{"compound": "amorphous Ga2O3", "system": "O atom (bonded to 3 Ga; 2.46 Å from the defect) at an O vacancy holding one H (charge -1; as H on metal; the missing O was bonded to 3 Ga; nearest metals Ga at 1.4 Å, Ga at 1.7 Å, Ga at 2.1 Å, Ga at 3.1 Å and Ga at 3.5 Å)", "method": "r2SCAN meta-GGA", "remark": "such values missed their lab check; a learned potential made the glass; metals trap two of the electrons", "quadrupole coupling C_Q of ¹⁷O [MHz]": 4.80, "field-gradient asymmetry η": 0.28}
{"compound": "indium zinc oxide (amorphous, 1 In per 1 Zn)", "system": "O atom (bonded to 1 In and 2 Zn; 2.90 Å from the defect) at an O vacancy (charge +2; the missing O was bonded to 4 In; nearest metals In at 1.7 Å, In at 2.5 Å, In at 2.7 Å, In at 2.7 Å and Zn at 3.5 Å)", "method": "HSE06 on r2SCAN geometries", "remark": "such values missed their lab check; a learned potential made the glass; the structure isn't a minimum in HSE06", "quadrupole coupling C_Q of ¹⁷O [MHz]": 5.07}
{"compound": "indium zinc oxide (amorphous, 1 In per 5 Zn)", "system": "O atom (bonded to 1 In and 3 Zn; 2.64 Å from the defect) at an O vacancy (charge 0; the missing O was bonded to 1 In and 3 Zn; nearest metals Zn at 1.3 Å, Zn at 1.5 Å, Zn at 2.1 Å, In at 2.6 Å and In at 3.4 Å)", "method": "LAK on r2SCAN geometries", "remark": "such values missed their lab check; a learned potential made the glass; includes a lasting rearrangement of the glass", "quadrupole coupling C_Q of ¹⁷O [MHz]": -3.12}
{"compound": "indium zinc oxide (amorphous, 1 In per 2 Zn)", "system": "O atom (bonded to 1 In and 3 Zn; 3.26 Å from the defect) at an O vacancy (charge 0; the missing O was bonded to 4 Zn; nearest metals Zn at 1.4 Å, Zn at 1.6 Å, Zn at 1.7 Å, Zn at 2.3 Å and Zn at 3.1 Å)", "method": "r2SCAN meta-GGA", "remark": "such values missed their lab check; a learned potential made the glass", "quadrupole coupling C_Q of ¹⁷O [MHz]": 3.18, "field-gradient asymmetry η": 0.45}
{"compound": "indium gallium oxide (amorphous, 1 In per 5 Ga)", "system": "O atom (neighbours Ga at 1.83 Å (which has 4 O), Ga at 1.97 Å (5 O), In at 2.07 Å (4 O); 2.43 Å from the defect) at an O vacancy holding one H (charge +1; as H on metal; the missing O was bonded to 1 In and 2 Ga; nearest metals Ga at 1.7 Å, In at 2.2 Å, Ga at 2.8 Å, Ga at 3.0 Å and Ga at 3.3 Å)", "method": "LAK on r2SCAN geometries", "remark": "such values missed their lab check; a learned potential made the glass; includes a lasting rearrangement of the glass", "quadrupole coupling C_Q of ¹⁷O [MHz]": 5.31, "field-gradient asymmetry η": 0.56}
{"compound": "indium gallium oxide (amorphous, 1 In per 1 Ga)", "system": "O atom (bonded to 3 In and 1 Ga; 3.28 Å from the defect) at an O vacancy (charge +2; the missing O was bonded to 3 In and 1 Ga; nearest metals In at 2.4 Å, In at 2.4 Å, Ga at 2.5 Å, In at 2.6 Å and Ga at 3.1 Å)", "method": "LAK on r2SCAN geometries", "remark": "such values missed their lab check; a learned potential made the glass; includes a lasting rearrangement of the glass", "quadrupole coupling C_Q of ¹⁷O [MHz]": -3.11}
{"compound": "gallium zinc oxide (amorphous, 1 Ga per 1 Zn)", "system": "O atom (bonded to 2 Ga and 1 Zn at 1.80 to 1.94 Å), pristine structure from quench run 8", "method": "LAK on r2SCAN geometries", "remark": "such values missed their lab check; a learned potential made the glass", "quadrupole coupling C_Q of ¹⁷O [MHz]": 4.80}
{"compound": "amorphous indium gallium zinc oxide with an atomic ratio of In:Ga:Zn = 2:1:3", "system": "O atom (bonded to 2 In and 1 Ga at 1.84 to 2.31 Å), pristine structure from quench run 6", "method": "LAK on r2SCAN geometries", "remark": "such values missed their lab check; a learned potential made the glass; the sign means little, as η is near 1", "quadrupole coupling C_Q of ¹⁷O [MHz]": -4.67}
{"compound": "low-density amorphous structure of InGaZnO4 at 5.24 grams per cubic centimetre", "system": "O atom (bonded to 1 Ga and 2 Zn; 3.03 Å from the defect) at an O vacancy holding two H (charge 0; as two H on metals; the missing O was bonded to 1 In, 1 Ga and 1 Zn; nearest metals Ga at 1.7 Å, Zn at 2.0 Å, In at 2.6 Å, Zn at 3.0 Å and In at 3.6 Å)", "method": "r2SCAN meta-GGA", "remark": "such values missed their lab check; a learned potential made the glass; includes a lasting rearrangement of the glass", "quadrupole coupling C_Q of ¹⁷O [MHz]": 4.22, "field-gradient asymmetry η": 0.68}
{"compound": "indium gallium oxide (amorphous, 2 In per 1 Ga)", "system": "O atom (bonded to 4 In; 3.87 Å from the defect) at interstitial H (charge +1; as a hydroxyl; nearest metals In at 2.5 Å, In at 2.6 Å, In at 2.8 Å, Ga at 2.8 Å and In at 3.1 Å)", "method": "LAK on r2SCAN geometries", "remark": "such values missed their lab check; a learned potential made the glass", "quadrupole coupling C_Q of ¹⁷O [MHz]": -2.67}
{"compound": "gallium zinc oxide (amorphous, 2 Ga per 1 Zn)", "system": "O atom (bonded to 3 Zn; 3.44 Å from the defect) at interstitial H (charge -1; as a hydroxyl; nearest metals Ga at 2.3 Å, Zn at 2.5 Å, Ga at 2.7 Å, Zn at 2.8 Å and Ga at 2.9 Å)", "method": "LAK on r2SCAN geometries", "remark": "such values missed their lab check; a learned potential made the glass; metals trap two of the electrons", "quadrupole coupling C_Q of ¹⁷O [MHz]": 5.22}
{"compound": "gallium zinc oxide (amorphous, 5 Ga per 1 Zn)", "system": "O atom (bonded to 2 Ga and 1 Zn at 1.86 to 2.01 Å), pristine structure from quench run 5", "method": "r2SCAN with semicore states", "remark": "such values missed their lab check; a learned potential made the glass", "quadrupole coupling C_Q of ¹⁷O [MHz]": 5.51}